First-principles data

Calculations on an O atom (bonded to 1 In and 2 Zn; 3.43 Å from the defect) at interstitial H (charge +1; as a hydroxyl; nearest metals In at 2.5 Å, Ga at 2.5 Å, Zn at 2.5 Å, In at 2.5 Å and In at 3.0 Å) in amorphous InGaZnO4 with HSE06 on r²SCAN geometries (remark: such values missed their lab check; a learned potential made the glass) yield a quadrupole coupling C_Q of ¹⁷O of 5.02 MHz.

Calculations on an O atom (bonded to 2 In and 1 Ga; 3.09 Å from the defect) at interstitial H (charge +1; as a hydroxyl; nearest metals In at 2.5 Å, In at 2.6 Å, In at 2.7 Å, In at 2.9 Å and In at 3.1 Å) in amorphous In-Ga-Zn oxide (In:Ga:Zn = 10:1:1) with LAK on r²SCAN geometries (remark: such values missed their lab check; a learned potential made the glass; includes a lasting rearrangement of the glass) yield a quadrupole coupling C_Q of ¹⁷O of 2.71 MHz.

Calculations on an O atom (bonded to 2 In and 1 Ga; 3.75 Å from the defect) at an O vacancy (charge 0; the missing O was bonded to 2 In and 1 Ga; nearest metals Ga at 1.6 Å, In at 1.7 Å, In at 2.2 Å, Zn at 3.8 Å and In at 3.9 Å) in In-Ga-Zn oxide (amorphous, 2:1:1 metal atomic ratio) with HSE06 on r²SCAN geometries (remark: such values missed their lab check; a learned potential made the glass) yield a quadrupole coupling C_Q of ¹⁷O of 5.30 MHz.

Calculations on an O atom (bonded to 1 In, 1 Ga and 1 Zn at 1.82 to 2.05 Å) in In-Ga-Zn oxide (amorphous, 2:2:1 metal atomic ratio) (melt-quench model no. 7, without defects) with HSE06 on r²SCAN geometries (remark: such values missed their lab check; a learned potential made the glass) yield a quadrupole coupling C_Q of ¹⁷O of 4.90 MHz.